First-principles data

chalcopyrite CdSiAs₂ (No. 122), light: sun, lifetime: 1, gap: HSE06, bands: semilocal by a photovoltaic cell's simulation (drift-diffusion, with HSE06's gap and AMSET on r²SCAN's bands) → solar cell efficiency 18.3 %, open-circuit voltage under solar illumination 0.76 V, short-circuit current per unit incident power under solar illumination 306 mA/W, FF (solar illumination) 78 %